First-principles data

## ZrNbMn2 (Fm-3m), (110) surface, 4.4 Å film
HSE06 hybrid DFT results
theoretical energy band gap: 0.00 eV